Simulation summary

We ran PBEsol on the (11$\bar{2}$0) face of TaSiC$_{2}$ [R3m] (6.4 Å film) and found that its ionization potential (IP) is 4.31 eV. We ran PBE0@PBE on substitutional selenium on the nitrogen site in a sheet of boron nitride (BN) (1 in 16) (remark: doubtful) and found that its ionization potential (IP) is 3.63 eV. We ran LDA on the (0001) face of ilmenite magnesium metastannate (18.8 Å film) and found that its ionization potential (IP) is 6.20 eV. When an isolated sheet of BiSbSeTe$_{2}$ [C2/m] (2 layers) is calculated with HSE06@PBE, the ionization potential (IP) is 4.97 eV. When the (11$\bar{2}$0) face of 2H-silicon carbide [P6$_{3}$mc] (10.8 Å film, hydrogen-capped) is calculated with PBE+D3(BJ), the ionization potential (IP) is 5.04 eV. We ran r2SCAN on the (010) face of PbSnS$_{2}$ [Amm2] (6.1 Å film) and found that its ionization potential (IP) is 4.91 eV. When the (001) face of rock-salt rubidium fluoride (14.4 Å film) is calculated with PBE, the ionization potential (IP) is 5.67 eV. When the (100) face of CsLiTeO$_{4}$ [I$\bar{4}$] (6.0 Å film) is calculated with HSE06@PBE, the ionization potential (IP) is 7.66 eV. We ran PBE on the (10-10) surface of InGaS3 [R32] (7.4 Å film) and found that its ionization potential (IP) is 6.27 eV. When the (11$\bar{2}$0) face of silver indium telluride (AgInTe$_{2}$) [R3m] (6.9 Å film) is calculated with PBE+D3(BJ), the ionization potential (IP) is 4.90 eV. We ran PBEsol on the (11$\bar{2}$0) face of wurtzite cadmium sulfide (8.3 Å film) and found that its ionization potential (IP) is 6.12 eV. Experiment gives CdS (P63mc) an ionisation energy of 7.21 eV. We ran HSE06@PBE on the (10$\bar{1}$0) face of InGa$_{5}$P$_{3}$As$_{3}$ [P31m] (18.1 Å film) and found that its ionization potential (IP) is 5.32 eV. When the (11$\bar{2}$0) face of silver cobalt oxide (AgCoO$_{2}$) [R$\bar{3}$m] (8.5 Å film) is calculated with PBE, the ionization potential (IP) is 4.46 eV. We ran PBE on the (110) face of zinc-blende tin carbide [F$\bar{4}$3m] (8.9 Å film, hydrogen-capped) and found that its ionization potential (IP) is 4.46 eV. When an isolated sheet of ordered GaTe$_{0.5}$S$_{0.5}$ is calculated with r2SCAN (remark: doubtful), the ionization potential (IP) is 5.07 eV. We ran PBEsol on the (110) face of beta-thorium tetrachloride (17.9 Å film) and found that its ionization potential (IP) is 8.16 eV. We ran HSE06 on the (11$\bar{2}$0) face of Al$_{3}$P$_{2}$As [P3m1] (3.9 Å film) and found that its ionization potential (IP) is 6.38 eV. We ran optB88-vdW on the (11$\bar{2}$0) face of InAlO$_{3}$ [R3c] (7.7 Å film) and found that its ionization potential (IP) is 6.82 eV. When the (110) face of YScN$_{2}$ [P4/mmm] (16.6 Å film) is calculated with PBE, the ionization potential (IP) is 3.22 eV. We ran HSE06@PBE on the (100) face of zinc metastannate (ZnSnO$_{3}$) [C2/m] (19.0 Å film) and found that its ionization potential (IP) is 7.62 eV. When the (11$\bar{2}$0) face of CuPt-ordered InSb$_{0.5}$As$_{0.5}$ [R3m] (9.1 Å film) is calculated with RPBE, the ionization potential (IP) is 4.57 eV. We ran PBE+D3 on an isolated sheet of MgSbSe$_{3}$ and found that its ionization potential (IP) is 6.01 eV. When the (11$\bar{2}$0) face of PbSnSe$_{2}$ [R$\bar{3}$m] (8.5 Å film) is calculated with revTPSS, the ionization potential (IP) is 4.54 eV. When a (001) surface slab of Rb$_{2}$CaH$_{4}$ (about 15 Å thick, with F for the outermost H) is calculated with PBEsol, the ionization potential (IP) is 3.66 eV. When a sheet of BP [P63/mmc] (3 layers) is calculated with rev-vdW-DF2, the ionization potential (IP) is 5.33 eV. When the (010) face of germanium diselenide (GeSe$_{2}$) [Fdd2] (16.1 Å film) is calculated with PBE, the ionization potential (IP) is 5.73 eV. When the (001) face of tetragonal rutile tin dioxide (8.0 Å film) is calculated with PBEsol+D3, the ionization potential (IP) is 6.21 eV. Measurements on SnO2 (P42/mnm) find an ionisation energy of 7.9 eV. When a (001) surface slab of lead telluride (PbTe) (about 10 Å thick) is calculated with HSE06, the ionization potential (IP) is 4.75 eV. We ran PBEsol on the (11$\bar{2}$0) face of ordered CdSe$_{0.5}$Te$_{0.5}$ [P3m1] (4.4 Å film) and found that its ionization potential (IP) is 5.72 eV. When the (010) surface of GaAl2As3 [Imm2] (6.0 Å film) is calculated with PBEsol, the ionization potential (IP) is 5.19 eV. We ran LDA on an isolated sheet of MoSeTe [P$\bar{3}$m1] (2 layers) and found that its ionization potential (IP) is 4.46 eV. We ran HSE03 on the (11$\bar{2}$0) face of In$_{2}$CS [P3m1] (3.8 Å film) and found that its ionization potential (IP) is 5.41 eV.